{"formula": "B₂CTe", "case": "sheet, bilayer, 180° twist, B on top of Te", "xc": "rev-vdW-DF2", "unit-cell parameter a [Å]": 3.073, "average nearest-neighbor distance ⟨dNN⟩ [Å]": 1.795, "vertical height h between the lowest and highest atoms [Å]": 9.257, "centre-to-centre interlayer spacing [Å]": 6.185}
{"formula": "orthorhombic ZrPtSi₂", "sg": "Pmn2₁", "xc": "GGA-PBEsol", "unit-cell parameter a [Å]": 4.068, "lattice parameter b [Å]": 5.748, "cell length c [Å]": 5.294, "crystal density [g cm⁻³]": 9.190, "average nearest-neighbor distance ⟨dNN⟩ [Å]": 2.572, "mean bond length at the Pt site for 7-fold coordination [Å]": 2.566}
{"formula": "orthorhombic PdAuSn₈", "sg": "C222", "xc": "r²SCAN", "unit-cell parameter a [Å]": 6.498, "lattice parameter b [Å]": 11.69, "cell length c [Å]": 6.535, "crystal density [g cm⁻³]": 8.385, "average nearest-neighbor distance ⟨dNN⟩ [Å]": 2.816, "mean bond length at the Sn site for 4-fold coordination [Å]": 2.958}
{"formula": "orthorhombic ScTaO₄", "sg": "Cmmm", "xc": "GGA-PBE", "unit-cell parameter a [Å]": 6.720, "lattice parameter b [Å]": 6.940, "cell length c [Å]": 3.137, "crystal density [g cm⁻³]": 6.580, "average nearest-neighbor distance ⟨dNN⟩ [Å]": 2.013, "mean bond length at the Ta site for 6-fold coordination [Å]": 2.013}
{"formula": "Sb2Se3", "case": "sheet", "xc": "PBE+D3(BJ)", "unit-cell parameter a [Å]": 4.005, "average nearest-neighbor distance ⟨dNN⟩ [Å]": 2.831, "vertical height h between the lowest and highest atoms [Å]": 6.894}
{"formula": "tetragonal SrBaHf₂O₆", "sg": "P4/mmm", "xc": "LDA", "unit-cell parameter a [Å]": 4.090, "cell length c [Å]": 8.179, "crystal density [g cm⁻³]": 8.228, "average nearest-neighbor distance ⟨dNN⟩ [Å]": 2.206, "mean bond length at the Hf site for 6-fold coordination [Å]": 2.045}
{"formula": "InSe", "case": "sheet, bilayer, 180° twist, Se above a hollow site", "xc": "PBE+D3(BJ)", "unit-cell parameter a [Å]": 4.034, "average nearest-neighbor distance ⟨dNN⟩ [Å]": 2.663, "vertical height h between the lowest and highest atoms [Å]": 13.64, "centre-to-centre interlayer spacing [Å]": 8.258}
{"formula": "MoN", "sg": "P63/mmc", "xc": "GGA-PBEsol", "unit-cell parameter a [Å]": 2.830, "cell length c [Å]": 11.29, "crystal density [g cm⁻³]": 9.327, "average nearest-neighbor distance ⟨dNN⟩ [Å]": 2.145, "mean bond length at the Mo site for 6-fold coordination [Å]": 2.159, "observed": "MoN (hexagonal): density = 9.18 g/cm³ (theoretical density)"}